| Compound | Space group | Theory | Enthalpy of formation [eV atom⁻¹] |
|---|---|---|---|
| cubic TcSi | Pm-3m | DFT-PBEsol | -0.51 |
| Sr2Pd3P3 | Immm | DFT-r2SCAN | -1.01 |